Calculated properties

At the PBE level, L10 NiMn shows a lattice constant a of 2.890 angstrom, a c lattice constant of 2.980 angstrom, a mass density of 7.581 g cm⁻³, an average nearest-neighbour interatomic distance of 2.529 angstrom and a min. internuclear distance of 2.529 angstrom. When it is measured, a = 2.6, c = 3.55 Å (L1_0, small primitive tetragonal cell). At the PBE level, rock-salt RbF [Fm-3m] shows a lattice constant a of 5.737 angstrom, a mass density of 3.675 g cm⁻³, an average nearest-neighbour interatomic distance of 2.868 angstrom and a min. internuclear distance of 2.868 angstrom. Measurements on it find a = 5.64 Å (298 K) and a density of 3.844 g/cm³ (NaCl structure, 298 K, X-ray density, X-ray diffraction). At the PBE level, ordered Al0.5In0.5N [Cm] shows a lattice constant a of 12.23 angstrom, a b of 3.334 angstrom and a c lattice constant of 5.827 angstrom. According to PBE, NaCuAs [P63/mmc] has a lattice constant a of 4.063 angstrom and a c lattice constant of 8.827 angstrom.